With PBEsol+SOC, we obtain for Mn3Sn [Pm-3n, no. 223] (remark: not the ground state; doubtful: it includes the strain energy of another functional's geometry) an energy relative to the P63/mmc phase of 79.47 meV/atom.